Computed values

Q: What does LDA give for wurtzite-structure ZnO with 25% of its cation sites occupied by Cd ((0001) film, in-plane biaxial strain 0%, a single quasi-random Zn36Cd12O48 configuration) (remark: not checked against measurements; the gap is narrow, which makes responses unsure)?
A: The squared thickness-mode coupling factor k_t² is 9.0 %.

Task: estimate the LAK with a full core hole on r²SCAN geometries result for an O atom (of a hydroxyl; neighbours Ga at 2.01 Å (which has 5 O), Zn at 2.14 Å (4 O), In at 2.33 Å (6 O); H at 0.985 Å; 0.98 Å from the defect) at interstitial H (charge +1; as a hydroxyl; nearest metals Ga at 2.5 Å, Zn at 2.7 Å, In at 2.8 Å, Ga at 3.4 Å and Ga at 3.4 Å) in amorphous In-Ga-Zn oxide (In:Ga:Zn = 1:3:2) (1 eV broadening, energy scale calibrated to ZnO's measured peak) (remark: such values missed their lab check; a learned potential made the glass).
Answer: E_onset (O K-edge, σ = 0.25 Mb) 533.83 eV, spectral centroid E_c of the oxygen K-edge absorption in the range 528 to 548 eV 539.05 eV and photon energy hν of the single maximum in the O K-edge photoabsorption cross-section 536.0 eV

Q: What does HSE06 give for Sc on Si's site in 4H-SiC (space group P63mc) (4H polytype, charge 0, spin 1/2, on the quasi-cubic site of Si, about Cs symmetry, nucleus: C with 4 Si at 1.87 to 1.90 Å, 2.82 Å from the atom with the most spin, mean of 2 alike)?
A: The A(¹³C) principal value (smallest in magnitude) is 4.08 MHz, the principal ¹³C hyperfine coupling constant of intermediate magnitude is 4.23 MHz, the ¹³C hyperfine tensor eigenvalue with the largest absolute value is 27.4 MHz and the core-polarization contribution to the ¹³C isotropic hyperfine coupling constant is -8.48 MHz.

Q: What does r2SCAN give for an O atom (bonded to 3 Ga; 2.82 Å from the defect) at interstitial H (charge -1; as H on metal; nearest metals Ga at 1.6 Å, Ga at 2.0 Å, Ga at 3.1 Å, Ga at 3.6 Å and Ga at 3.6 Å) in amorphous form of Ga2O3 (remark: such values missed their lab check; a learned potential made the glass; usually not the lowest form at this charge)?
A: The ¹⁷O quadrupolar coupling constant C_Q is 4.85 MHz and the η_Q is 0.19.

Task: estimate the ωB97M-V//r²SCAN+rVV10 result for the reaction ZnEt* → Zn* + Et* (further dissociation; following ZnEt2 → ZnEt* + Et*; the grafted Zn is bonded to two O of the surface) on clean (101) facet of anatase TiO2 (surface cell area 1.16 nm²) (remark: not checked against measurements).
Answer: reaction energy 1.25 eV and reaction energy to the product at the most stable site found 1.17 eV

Q: What does PBEsol on r²SCAN geometries give for Sb_Ni substitutional defect in amorphous Ni55W45 (site-averaged) (remark: not checked against measurements; a learned potential made the glass)?
A: The E_sub with μ_Sb and μ_Ni set to the bulk elements is 0.89 eV.

Q: What does HSE06 give for Ti_Hf in hafnon (HfSiO4) (charge +1, spin 1/2, about C1 symmetry, nucleus: Hf with 8 O at 2.06 to 2.32 Å, 2.13 Å from the atom with the most spin)?
A: The atomic spin population (Voronoi partitioning) is -0.013 electrons, the s-projected spin magnetization within the atom's PAW sphere is -0.001 electrons, the PAW-sphere p spin population of the atom is -0.001 electrons and the d-projected spin magnetization within the atom's PAW sphere is -0.013 electrons.

Task: estimate the rev-vdW-DF2 result for the transfer of one iodine atom from CH3CH2I* to the surface, leaving C2H5*, on Rh(111) initially covered with 1.9 EtCp groups/nm² (1.57 nm² surface supercell) (remark: this method missed its lab check on clean surfaces' barriers; the clean surface's cell may differ in width).
Answer: transition-state destabilisation relative to the clean surface, both energies referenced to the gas (positive = less stable) 0.19 eV

Task: estimate the PBEsol on r²SCAN geometries result for an extra Ru atom in amorphous SiBCN with 8% H (charge +2, Fermi level at mid-gap, mean over cells' lowest sites) (remark: not checked against measurements; the glass is a bond-switching model; the guest binds to a flaw of the glass in some cells; the glass settled further in some cells; this method may prefer other sites).
Answer: heat of solution relative to bulk Ru 2.69 eV

Task: estimate the rev-vdW-DF2 result for an ordered monolayer of the aminosilane C14H16F17NSi (O-H* + R-SiMe2(NMe2) → O-SiMe2R* + HNMe2, R = 1H,1H,2H,2H-perfluorodecyl) on hydroxylated wurtzite ZnO(0001), with 5.6 bridging OH per nm² (coverage 2.77 molecules nm⁻², 1 per surface cell) (remark: this kind of calculation missed its lab check; the polar slab has an unscreened field).
Answer: SAM thickness (uncoated surface's top atom to molecules' top atom, H atoms excluded) 12.9 Å

Task: estimate the r²SCAN with half a core hole result for an O atom (neighbours Ga at 1.83 Å (which has 4 O), Ga at 1.85 Å (4 O), Zn at 1.98 Å (4 O)) in amorphous GaZnO_x (Ga/Zn = 2/1) (pristine structure from quench run 6, 1 eV line broadening, absolute energy scale set by the measured peak of ZnO) (remark: such values missed their lab check; a learned potential made the glass).
Answer: E_onset (O K-edge, σ = 0.25 Mb) 532.73 eV, spectral centroid E_c of the oxygen K-edge absorption in the range 528 to 548 eV 539.27 eV, energy position of peak 1 of 2 in the O K-edge X-ray absorption near-edge structure 537.0 eV and absorption peak position E_peak at the O K edge (peak 2 of 2) 542.6 eV

Task: estimate the result of a mean-field microkinetic model on optB88-vdW//rev-vdW-DF2 (worse than guessing on published processes) for thermal atomic layer deposition of Co on Co(0001) from CoCl2 and (CH3)2NNH2, with CoCl2 dosed first (doses: 10 Pa for 2 s then 100 Pa for 10 s, with 5 s purges) (remark: this model missed its lab check; growth may be false or begin too cold, as the functionals may put it too far downhill; unlimited, CVD-like growth from an endless supply of gas).
Answer: net GPC (Co, 400 °C) 1.0 atoms/nm²